crystal  case  theory  quadrupole coupling eQVzz/h of ²⁵Mg [MHz]  net spin on the atom (in its Voronoi cell) [electrons]
Mg1 O1  (Li_Mg + N_O) complex, charge +3, spin 1/2, about Cs symmetry, nucleus: Mg with 5 O at 1.95 to 2.14 Å and 1 N at 2.34 Å, 2.34 Å from the atom with the most spin, mean of 2 alike  r2SCAN on HSE06 geometries  6.92  0.005